First-principles data

[r2SCAN with spin–orbit coupling + Boltzmann transport with a constant relaxation time] orthorhombic SrAg2 [Imma, no. 74], crystal structure from r²SCAN, cell edges a, b, c in order of increasing length (remark: the same calculation in r2SCAN missed its lab check on Hall coefficients for a constant mean free path): weak-field ordinary Hall coefficient at 295 K with the magnetic field along the a axis = -4.58 ×10⁻¹⁰ m³/C, ordinary Hall effect (OHE) coefficient in a weak b-axis magnetic field at 295 K (negative for electrons) = -2.74 ×10⁻¹⁰ m³/C, ordinary weak-field Hall coefficient at 295 K with the field along the c axis (negative for electron-like carriers) = -1.79 ×10⁻¹⁰ m³/C, ordinary Hall coefficient R0 in the weak-field limit at 295 K, averaged over directions (negative for electron-like carriers) = -3.04 ×10⁻¹⁰ m³/C
[r2SCAN-D4//ωB97X-D3(BJ)] appearance of Br⁺ from gaseous WCl2Br under electron impact (co-products: WCl2 + 2 e⁻) (remark: not checked against measurements; a ground state's spin is unsure): 0 K thermochemical threshold energy = 15.72 eV
[RPBE//r2SCAN+rVV10] Si(100) slab with F surface coverage of 10.2 atoms per square nanometre, built from the bare p(2×2) surface with buckled dimers, removal of one surface atom as SiF2(g), 1.18 nm² surface cell (remark: not checked against measurements; a rebuilt layer, which a real surface needn't reach; an upper bound): removal energy at the easiest site found, with any ligands taken from the surface = 1.79 eV
[r2SCAN+rVV10] hydroxylated rutile SnO2(110), with 4.7 terminal OH and 4.7 bridging OH per nm², after adsorbing 6.2 HF per nm², 1.29 nm² surface cell (remark: sensitive to the slab's thickness): mean net atomic charge (Bader) before modification, surface O that gains 1 added H neighbors = -1.24 e, Q_Bader (mean, after modification) of surface O bonded to 1 added H = -1.25 e